First-principles data

zero-bias (short-circuit) wurtzite Al$_{0.67}$Sc$_{0.33}$N(0001) capacitor with two MoO$_2$-terminated SrMoO$_3$(001) contacts, 8 cation planes thick, ordered alloy with zigzag chains of the rarer cation, cubic perovskite SrMoO3 strained to fit the film, single domain, polarity named as it started, at the interface that the polarization points toward
functional: r²SCAN+rVV10
remark: not checked against measurements; the film didn't stay uniform, so its phase and any polarization are only the starting ones; an electrode reconstructed; an interface reacted
2D density of N(film)···Mo(electrode) close contacts: 6.0 per nm²
closest N(film)···Mo(electrode) contact: 2.27 Å
average length of interfacial contacts between N atoms of the film and Mo atoms of the electrode: 2.37 Å
2D density of Al(film)···Mo(electrode) close contacts: 12.1 per nm²
closest Al(film)···Mo(electrode) contact: 2.48 Å
average length of interfacial contacts between Al atoms of the film and Mo atoms of the electrode: 2.78 Å